Computed values

We ran r2SCAN on spinel cadmium chromium selenide [Fd-3m] and found that its highest spin moment of any atom is 3.167 μB.
We ran PBE+D3(BJ) on a bismuth-for-selenium substitution in In4TeSeS2 [P3m1] (1 in 4) (remark: doubtful) and found that its net μ_spin per cell is 0.314 μB and its highest spin moment of any atom is 0.043 μB.
When a (100)-oriented WNbO4 surface [I-4m2] (8.0 Å film) is calculated with PBE, the density of states within about 0.2 eV of the Fermi energy is 0.255 states/eV per atom.
When a neutral Al-on-Ga antisite (site 1 of 3) in Ga3AlN4 [Pm] (32-atom cell, from the pure elements) is calculated with MACE-MPA-0 (machine-learned potential), the defect formation enthalpy ΔHf is -1.81 eV.
As measured, Cs2O (R-3m) has an electron affinity of 0.6 eV (approximate). When a (11-20)-oriented anti-CdCl2-type caesium oxide surface [R-3m] (10.3 Å film) is calculated with r²SCAN+D4, the CBM depth below vacuum is 1.07 eV.
When a neutral zirconium-on-titanium antisite defect in Pb2ZrTiO6 (PZT 50/50) [Imm2] (40-atom cell, from the pure elements) is calculated with MACE-MPA-0 (machine-learned potential), the defect formation enthalpy ΔHf is -0.52 eV.
We ran PBE on NiCr2Se4 [Fd-3m] (remark: doubtful) and found that its density of states within about 0.4 eV of the Fermi energy is 0.551 states/eV per atom, its spin polarisation near the Fermi level is 56.71 % and its highest spin moment of any atom is 2.780 μB.
When BiPb2Sr2As2Cl3 [Cm] is calculated with PBE (remark: doubtful: the cell and its end members may not have kept one structure), the mixing energy relative to Sr2Pb2As3Cl3 and Sr2Pb2Bi3Cl3 in the Cm structure is -0.461 meV atom⁻¹.